Ge3 H3 O6 Sc1 (R3m, rhombohedral) by GGA-PBEsol -> cell volume per atom 13.5 Å^3/atom
Lu2 S1 Se2 (Immm, orthorhombic), +2% uniaxial deformation along [001], cell otherwise fixed by AM05 -> CBM effective mass 0.36 m0
Ga2 Li2 S6 Si1 (Cc, monoclinic) by HSE06 hybrid DFT -> CBM effective mass 0.44 m0
Ca1 O8 Sc4 Sr1 (P3̄1m, trigonal) by r2SCAN meta-GGA (remark: doubtful) -> m_h* (harmonic average over directions) 2.808 m0